Relaxed structures from a DFT study of Sn on Cd's site at the Te core of the 30° Shockley partial in CdTe (F-43m)

They can include metastable forms and reference structures, such as a clean host or a free molecule. Learned potentials proposed many of the starting structures, and made any amorphous part.

The defect in the dipole's cell (Cd287SnTe288, charge +2), relaxed in r2SCAN:
576
Lattice="24.8616 -22.7179 1.0841 23.4425 22.7179 -1.3517 0 0 18.5481" pbc="T T T"
Cd 33.181 11.863 -0.66
Cd 17.088 11.749 -0.554
Te 17.122 14.608 -0.552
Te 27.886 7.084 -0.456
Cd 22.492 7.996 -0.451
Cd 30.542 8.056 -0.528
Te 22.476 10.839 -0.489
Te 30.521 10.885 -0.549
Cd 25.153 11.793 -0.488
Te 25.174 14.634 -0.462
Cd 19.814 15.546 -0.472
Cd 27.848 15.6 -0.501
Cd 27.96 4.253 -0.36
Te 19.881 18.397 -0.389
Te 27.903 18.44 -0.417
Cd 22.574 19.362 -0.368
Te 30.879 -0.509 -0.13
Cd 25.531 0.467 -0.133
Cd 33.49 0.515 -0.13
Cd 17.475 0.352 -0.013
Te 28.431 -4.263 0.071
Cd 23.043 -3.319 0.078
Cd 31.109 -3.347 0.107
Te 20.383 -4.264 0.163
Te 36.624 -4.215 0.202
Cd 36.602 -7.098 0.319
Te 17.785 -8.06 0.385
Cd 15.064 -3.253 0.398
Cd 12.412 -7.067 0.628
Cd 39.333 -3.388 0.608
Te 9.742 -8.031 0.744
Te 12.4 -4.248 0.733
Cd 7.132 -3.301 0.872
Te 39.597 -0.511 0.915
Te 47.594 -0.51 0.86
Cd 44.945 0.461 0.92
Te 7.324 -0.46 0.95
Cd 4.657 0.489 1.061
Te 4.882 3.321 1.311
Cd 7.579 4.264 1.333
Cd 39.952 4.375 1.327
Te 7.659 7.106 1.415
Te 39.928 7.178 1.414
Cd 10.378 7.964 1.51
Cd 37.237 0.757 1.567
Te 13.142 3.155 1.587
Te 37.251 3.512 1.639
Cd 34.538 8.13 1.631
Te 34.534 10.944 1.65
Cd 13.07 11.786 1.632
Te 15.77 7.039 1.732
Cd 15.794 4.189 1.79
Te 31.9 7.117 1.787
Cd 18.457 7.982 1.821
Te 18.447 10.832 1.771
Te 26.504 10.861 1.829
Cd 21.131 11.775 1.828
Cd 29.173 11.824 1.775
Te 21.159 14.622 1.847
Te 29.182 14.658 1.81
Te 21.275 3.293 1.941
Cd 31.938 4.294 1.869
Te 23.859 7.075 1.874
Cd 26.53 8.025 1.861
Cd 23.841 15.577 1.86
Te 23.904 18.419 1.943
Cd 26.583 19.398 1.912
Cd 13.657 0.293 2.011
Te 29.311 3.293 1.966
Cd 23.944 4.238 1.971
Te 26.879 -0.491 2.196
Te 34.873 -0.503 2.201
Cd 21.531 0.468 2.184
Cd 29.529 0.468 2.175
Te 18.889 -0.496 2.292
Cd 24.394 -18.449 2.441
Te 24.396 -4.261 2.401
Te 32.501 -4.265 2.44
Cd 27.065 -3.324 2.381
Te 21.714 -19.429 2.517
Te 24.469 -15.615 2.53
Cd 27.148 -14.655 2.496
Te 27.177 -11.816 2.523
Cd 29.858 -10.876 2.53
Te 29.855 -8.031 2.493
Cd 24.466 -7.096 2.495
Cd 32.542 -7.124 2.54
Cd 35.191 -3.371 2.484
Cd 19.029 -3.323 2.481
Cd 19.177 -14.632 2.631
Te 35.252 -11.889 2.597
Cd 21.829 -10.864 2.579
Te 21.795 -8.036 2.563
Te 19.155 -11.814 2.685
Te 37.949 -8.062 2.65
Cd 16.43 -7.105 2.695
Te 16.382 -4.287 2.676
Cd 40.646 -7.162 2.848
Cd 13.771 -10.846 2.856
Te 13.753 -8.026 2.924
Te 40.702 -4.296 2.924
Cd 43.416 -3.374 3.016
Cd 8.407 -7.09 3.072
Cd 11.102 -3.263 3.093
Te 8.44 -4.262 3.171
Te 43.599 -0.525 3.228
Cd 40.987 0.51 3.24
Te 11.213 -0.455 3.328
Cd 8.599 0.555 3.289
Te 3.306 -0.477 3.372
Cd 0.644 0.472 3.439
Te 41.184 3.314 3.628
Te 8.951 3.359 3.646
Cd 38.587 8.12 3.744
Cd 11.713 4.198 3.808
Te 11.707 7.053 3.861
Te 35.902 7.215 3.94
Cd 35.857 4.418 3.971
Cd 14.402 7.972 4.041
Te 14.412 10.836 3.967
Cd 33.18 11.867 3.977
Te 17.223 3.278 4.141
Cd 30.544 8.058 4.109
Te 22.483 10.849 4.15
Te 30.521 10.886 4.088
Cd 17.099 11.769 4.086
Te 17.13 14.626 4.087
Cd 27.85 15.607 4.134
Te 33.287 3.32 4.196
Cd 19.897 4.229 4.244
Te 19.824 7.07 4.151
Te 27.887 7.086 4.181
Cd 22.504 8.008 4.191
Cd 25.16 11.8 4.15
Te 25.177 14.64 4.176
Cd 19.823 15.556 4.167
Te 19.887 18.406 4.249
Te 27.902 18.445 4.222
Te 25.308 3.295 4.301
Cd 27.962 4.255 4.278
Cd 22.58 19.37 4.268
Te 14.945 -0.514 4.494
Te 22.88 -0.486 4.514
Te 30.877 -0.508 4.511
Cd 25.532 0.468 4.504
Cd 33.488 0.515 4.508
Cd 17.567 0.48 4.618
Te 25.715 -19.412 4.748
Cd 28.4 -18.444 4.715
Te 28.43 -4.262 4.71
Cd 23.039 -3.316 4.712
Cd 31.109 -3.347 4.745
Cd 20.428 -18.443 4.844
Te 28.491 -15.604 4.802
Cd 31.18 -14.659 4.817
Te 31.215 -11.813 4.845
Cd 25.836 -10.874 4.844
Te 25.815 -8.036 4.815
Cd 28.492 -7.105 4.807
Te 20.381 -4.267 4.797
Te 36.626 -4.213 4.837
Te 20.473 -15.616 4.941
Cd 23.151 -14.654 4.855
Te 23.159 -11.821 4.893
Cd 33.913 -10.908 4.905
Te 33.921 -8.045 4.864
Cd 20.445 -7.095 4.883
Cd 17.807 -10.872 5.006
Te 17.78 -8.052 5.003
Cd 36.604 -7.096 4.952
Cd 15.056 -3.295 5.005
Te 15.121 -11.782 5.161
Cd 39.335 -3.387 5.244
Cd 12.421 -7.09 5.266
Te 9.742 -8.029 5.38
Te 12.41 -4.271 5.379
Cd 7.13 -3.288 5.495
Te 47.608 -0.504 5.486
Te 39.597 -0.509 5.55
Te 7.263 -0.446 5.599
Cd 44.955 0.46 5.551
Cd 4.61 0.502 5.709
Cd 12.582 0.37 5.807
Te 4.869 3.333 5.948
Cd 7.568 4.285 5.949
Cd 39.954 4.376 5.962
Te 39.929 7.178 6.046
Te 13.033 3.214 6.141
Te 7.65 7.126 6.059
Cd 37.237 0.758 6.203
Cd 10.356 8.017 6.166
Te 37.253 3.513 6.275
Cd 34.536 8.128 6.268
Te 34.533 10.942 6.286
Cd 13.071 11.805 6.271
Cd 15.758 4.104 6.416
Te 15.745 6.984 6.364
Te 31.899 7.115 6.425
Te 18.439 10.816 6.409
Cd 29.175 11.826 6.411
Te 29.181 14.66 6.446
Cd 31.936 4.293 6.507
Te 23.865 7.077 6.514
Cd 18.423 7.96 6.455
Cd 26.534 8.027 6.499
Te 26.506 10.863 6.467
Cd 21.123 11.766 6.466
Te 21.156 14.615 6.485
Cd 23.837 15.574 6.498
Cd 26.578 19.395 6.547
Te 21.277 3.293 6.577
Te 29.31 3.291 6.605
Cd 23.944 4.24 6.608
Te 23.9 18.418 6.582
Te 26.871 -0.491 6.84
Te 34.874 -0.503 6.837
Cd 21.537 0.465 6.821
Cd 29.522 0.466 6.815
Te 18.894 -0.481 6.932
Te 24.391 -4.259 7.037
Cd 27.061 -3.325 7.018
Cd 24.396 -18.45 7.071
Cd 27.157 -14.658 7.124
Te 29.859 -8.035 7.128
Cd 24.463 -7.094 7.131
Te 32.503 -4.267 7.075
Cd 35.193 -3.372 7.121
Cd 19.011 -3.312 7.096
Te 21.717 -19.429 7.151
Te 24.475 -15.615 7.163
Te 27.183 -11.819 7.157
Te 35.246 -11.845 7.245
Cd 21.828 -10.862 7.215
Cd 29.865 -10.88 7.162
Te 21.791 -8.033 7.201
Cd 32.546 -7.127 7.174
Cd 19.176 -14.624 7.267
Te 19.151 -11.805 7.318
Te 37.951 -8.045 7.289
Cd 16.439 -7.104 7.32
Te 16.378 -4.295 7.309
Cd 13.772 -10.853 7.493
Cd 40.65 -7.153 7.487
Te 13.763 -8.035 7.566
Te 40.703 -4.288 7.562
Cd 8.404 -7.085 7.702
Cd 43.417 -3.368 7.652
Cd 11.111 -3.279 7.715
Te 8.439 -4.255 7.8
Te 43.601 -0.52 7.86
Cd 8.55 0.528 7.93
Cd 40.989 0.512 7.874
Te 3.288 -0.479 8.024
Te 11.159 -0.47 8.071
Cd 0.629 0.475 8.084
Te 8.901 3.343 8.278
Te 41.185 3.316 8.264
Cd 11.64 4.2 8.396
Cd 38.591 8.111 8.379
Te 11.692 7.054 8.496
Cd 35.857 4.416 8.607
Te 35.902 7.213 8.576
Te 14.408 10.831 8.6
Cd 33.178 11.862 8.614
Cd 14.393 7.968 8.655
Cd 30.541 8.055 8.747
Te 30.519 10.885 8.726
Cd 17.096 11.765 8.719
Te 17.127 14.622 8.724
Te 17.204 3.234 8.768
Te 33.287 3.318 8.832
Te 19.812 7.055 8.78
Te 27.884 7.083 8.821
Cd 22.493 7.999 8.825
Te 22.478 10.841 8.787
Cd 25.155 11.795 8.787
Te 25.174 14.636 8.813
Cd 19.819 15.554 8.803
Cd 27.847 15.602 8.77
Te 14.941 -0.629 8.896
Te 25.303 3.291 8.939
Cd 19.872 4.212 8.867
Cd 27.958 4.251 8.916
Te 19.881 18.404 8.886
Te 27.897 18.442 8.86
Cd 22.573 19.368 8.905
Te 30.88 -0.512 9.145
Cd 25.516 0.463 9.148
Cd 33.49 0.514 9.144
Te 22.859 -0.486 9.168
Cd 28.387 -18.437 9.348
Te 28.432 -4.267 9.343
Cd 23.033 -3.317 9.349
Cd 17.475 0.414 9.257
Te 25.705 -19.41 9.387
Te 28.485 -15.599 9.444
Te 25.817 -8.04 9.448
Cd 28.495 -7.109 9.442
Te 20.369 -4.258 9.423
Cd 31.111 -3.352 9.381
Cd 20.429 -18.443 9.478
Cd 23.154 -14.657 9.487
Cd 31.17 -14.649 9.459
Te 23.161 -11.824 9.526
Te 31.213 -11.805 9.488
Cd 25.839 -10.878 9.477
Te 33.919 -8.033 9.509
Cd 20.442 -7.087 9.52
Te 36.627 -4.21 9.477
Te 20.475 -15.615 9.573
Cd 17.808 -10.866 9.644
Cd 33.908 -10.893 9.56
Te 17.776 -8.044 9.642
Cd 36.605 -7.092 9.595
Cd 15.086 -3.28 9.683
Te 15.126 -11.792 9.794
Cd 12.414 -7.101 9.896
Cd 39.336 -3.384 9.883
Te 9.737 -8.031 10.012
Te 12.426 -4.278 10.008
Cd 7.123 -3.299 10.123
Te 47.594 -0.505 10.127
Te 39.601 -0.507 10.187
Cd 44.944 0.463 10.191
Te 7.249 -0.454 10.267
Cd 12.858 0.444 10.349
Cd 4.591 0.499 10.36
Te 4.845 3.33 10.588
Cd 7.53 4.293 10.569
Cd 39.954 4.375 10.6
Te 13.04 3.266 10.737
Te 7.642 7.126 10.701
Te 39.929 7.178 10.686
Cd 37.239 0.756 10.84
Cd 10.352 8.004 10.81
Te 37.253 3.512 10.912
Cd 34.536 8.124 10.904
Te 34.532 10.938 10.922
Cd 13.071 11.791 10.91
Cd 15.767 4.147 11.012
Te 15.748 7.007 10.992
Te 18.437 10.817 11.045
Cd 29.171 11.826 11.048
Cd 31.936 4.29 11.143
Te 31.898 7.113 11.061
Cd 18.436 7.963 11.088
Cd 26.523 8.021 11.136
Te 26.502 10.859 11.104
Cd 21.121 11.764 11.102
Te 21.152 14.613 11.122
Te 29.185 14.662 11.082
Cd 23.833 15.57 11.134
Te 21.259 3.281 11.205
Te 29.31 3.289 11.241
Cd 23.931 4.229 11.243
Te 23.852 7.067 11.151
Te 23.892 18.414 11.218
Cd 26.568 19.391 11.184
Cd 29.527 0.464 11.448
Te 26.877 -0.496 11.469
Te 34.875 -0.503 11.475
Cd 21.49 0.454 11.471
Te 18.831 -0.5 11.587
Cd 24.394 -18.448 11.714
Te 24.394 -4.265 11.668
Te 32.502 -4.267 11.716
Cd 19.043 -3.33 11.75
Cd 27.063 -3.329 11.651
Te 21.714 -19.427 11.79
Te 24.471 -15.614 11.802
Cd 27.152 -14.656 11.766
Te 27.179 -11.817 11.797
Cd 21.83 -10.868 11.848
Cd 29.861 -10.88 11.806
Te 21.793 -8.038 11.83
Te 29.856 -8.034 11.769
Cd 24.467 -7.1 11.765
Cd 32.544 -7.127 11.822
Cd 35.191 -3.371 11.76
Cd 19.177 -14.629 11.9
Te 35.245 -11.858 11.89
Te 37.949 -8.058 11.929
Te 19.152 -11.81 11.951
Cd 16.44 -7.123 11.973
Te 16.395 -4.299 11.973
Cd 13.777 -10.875 12.126
Cd 40.647 -7.159 12.125
Te 13.765 -8.054 12.189
Te 40.701 -4.294 12.201
Cd 8.411 -7.085 12.337
Cd 43.414 -3.372 12.292
Te 8.447 -4.245 12.433
Cd 11.138 -3.354 12.352
Te 43.6 -0.524 12.501
Cd 40.988 0.51 12.515
Te 11.177 -0.418 12.553
Cd 8.475 0.562 12.604
Te 3.266 -0.483 12.668
Cd 0.61 0.476 12.724
Te 41.184 3.314 12.903
Te 8.868 3.353 12.914
Cd 11.592 4.19 12.975
Cd 38.589 8.113 13.019
Te 11.692 7.025 13.147
Cd 35.857 4.416 13.244
Te 35.902 7.213 13.213
Te 14.404 10.809 13.242
Cd 33.172 11.851 13.249
Cd 14.396 7.946 13.297
Te 17.191 3.233 13.386
Te 19.799 7.042 13.422
Cd 30.538 8.05 13.382
Te 22.47 10.832 13.424
Te 30.513 10.879 13.361
Cd 17.091 11.753 13.359
Cd 25.148 11.786 13.424
Te 17.123 14.611 13.362
Te 25.167 14.627 13.449
Cd 19.815 15.547 13.441
Cd 27.84 15.589 13.408
Te 33.287 3.319 13.469
Cd 19.882 4.2 13.507
Te 27.882 7.08 13.455
Cd 22.483 7.989 13.464
Te 19.88 18.398 13.525
Te 27.884 18.429 13.492
Cd 22.572 19.365 13.545
Te 14.918 -0.674 13.643
Te 25.301 3.289 13.572
Cd 27.956 4.249 13.551
Te 22.872 -0.494 13.784
Te 30.879 -0.51 13.782
Cd 25.526 0.463 13.773
Cd 33.49 0.514 13.782
Cd 17.534 0.461 13.945
Te 25.704 -19.411 14.029
Cd 28.387 -18.437 14.001
Te 28.43 -4.265 13.981
Cd 23.05 -3.323 13.986
Cd 31.108 -3.348 14.018
Cd 20.427 -18.442 14.118
Te 28.481 -15.6 14.086
Cd 23.15 -14.655 14.127
Cd 31.168 -14.656 14.108
Te 31.211 -11.813 14.13
Cd 25.834 -10.877 14.116
Te 25.814 -8.039 14.087
Te 33.919 -8.049 14.15
Cd 28.491 -7.107 14.08
Te 20.391 -4.278 14.065
Te 36.625 -4.216 14.114
Te 20.471 -15.615 14.212
Te 23.157 -11.822 14.165
Cd 33.91 -10.913 14.21
Cd 20.452 -7.108 14.156
Cd 36.601 -7.099 14.231
Cd 17.809 -10.884 14.279
Te 17.784 -8.062 14.283
Te 15.122 -11.79 14.44
Cd 15.092 -3.43 14.36
Cd 12.417 -7.175 14.528
Cd 39.333 -3.388 14.52
Te 12.423 -4.339 14.633
Te 9.726 -8.042 14.65
Cd 7.113 -3.333 14.766
Te 39.598 -0.511 14.825
Te 47.594 -0.509 14.773
Cd 44.944 0.46 14.832
Te 7.215 -0.486 14.892
Sn 12.657 0.329 14.897
Cd 4.568 0.506 14.997
Te 4.865 3.33 15.231
Cd 39.953 4.374 15.238
Te 13.017 3.135 15.325
Cd 7.56 4.286 15.265
Te 7.646 7.117 15.348
Te 39.928 7.177 15.325
Cd 37.238 0.756 15.477
Te 37.252 3.511 15.55
Cd 10.367 7.957 15.491
Cd 34.536 8.125 15.541
Cd 13.064 11.785 15.548
Te 15.715 6.942 15.64
Te 34.531 10.94 15.559
Cd 15.895 4.083 15.726
Te 31.898 7.114 15.698
Cd 18.407 7.931 15.733
Te 18.425 10.789 15.682
Te 26.501 10.857 15.74
Cd 21.109 11.749 15.74
Cd 29.17 11.819 15.687
Te 29.177 14.653 15.72
Te 21.267 3.287 15.845
Cd 31.936 4.292 15.78
Te 23.856 7.07 15.785
Cd 26.528 8.021 15.772
Te 21.148 14.6 15.758
Cd 23.829 15.563 15.773
Cd 26.574 19.385 15.825
Te 29.309 3.291 15.877
Cd 23.939 4.234 15.879
Te 23.895 18.408 15.855
Te 26.875 -0.493 16.105
Te 34.874 -0.504 16.111
Cd 21.542 0.464 16.092
Cd 29.525 0.466 16.085
Te 18.897 -0.504 16.21
Te 24.396 -4.263 16.312
Cd 27.065 -3.326 16.291
Te 21.712 -19.43 16.428
Cd 24.391 -18.448 16.354
Te 24.467 -15.614 16.44
Cd 27.146 -14.656 16.407
Te 27.175 -11.817 16.435
Cd 29.856 -10.878 16.443
Te 29.854 -8.033 16.405
Cd 24.466 -7.098 16.404
Te 32.501 -4.266 16.351
Cd 35.191 -3.372 16.396
Cd 19.047 -3.336 16.375
Cd 19.176 -14.629 16.541
Te 35.249 -11.897 16.533
Cd 21.828 -10.868 16.489
Te 21.794 -8.038 16.476
Cd 32.541 -7.125 16.454
Te 19.151 -11.811 16.593
Te 37.946 -8.065 16.564
Cd 16.445 -7.149 16.613
Te 16.419 -4.333 16.645
Cd 13.772 -10.862 16.774
Cd 40.644 -7.164 16.761
Te 40.699 -4.298 16.837
Te 13.759 -8.041 16.85
Cd 11.105 -3.36 16.938
Cd 43.412 -3.374 16.928
Cd 8.403 -7.102 16.987
Te 8.427 -4.268 17.074
Te 43.596 -0.526 17.14
Cd 8.616 0.487 17.14
Te 11.296 -0.508 17.169
Cd 40.985 0.51 17.152
Te 3.279 -0.489 17.313
Cd 0.623 0.474 17.367
Te 41.183 3.313 17.54
Te 8.934 3.29 17.557
Cd 38.588 8.114 17.657
Cd 11.694 3.995 17.815
Te 11.725 6.897 17.775
Cd 35.857 4.417 17.882
Te 35.901 7.214 17.85
Te 14.401 10.801 17.872
Cd 14.383 7.938 17.953
Te 17.222 3.207 18.089
Te 33.286 3.32 18.106
Te 19.81 7.048 18.055
Te 14.883 -0.567 18.235
Te 25.304 3.293 18.21
Cd 19.886 4.205 18.152
Te 22.877 -0.488 18.427
Cd 28.392 -18.442 18.64
Te 25.708 -19.412 18.664
Te 28.479 -15.603 18.722
Cd 31.162 -14.653 18.748
Te 25.815 -8.038 18.725
Cd 28.491 -7.105 18.718
Cd 20.426 -18.444 18.756
Cd 23.149 -14.656 18.766
Te 23.157 -11.823 18.804
Te 31.21 -11.81 18.763
Cd 25.834 -10.876 18.755
Cd 33.908 -10.905 18.832
Te 33.918 -8.044 18.78
Cd 20.447 -7.092 18.797
Te 20.471 -15.617 18.85
Cd 17.811 -10.88 18.924
Te 15.124 -11.788 19.078
